Calculated properties

## MgCu3 (#160)
DFT (r2SCAN) results
incompressibility: 112 GPa